Computed values

PBEsol on HSE06 geometries gives the Sb<sub>Sn</sub>–Zn<sub>Sn</sub> complex in tetragonal rutile SnO<sub>2</sub> (charge 0, spin 1/2, about Cs symmetry, nucleus: Sn with 6 O at 2.00 to 2.13 Å, 2.13 Å from the atom with the most spin) (remark: the isotropic part lacks core polarization) an a<sub>iso</sub>(¹¹⁹Sn) of 164 MHz and an anisotropic part (A∥ − a)/2 of the ¹¹⁹Sn hyperfine interaction of 3.57 MHz.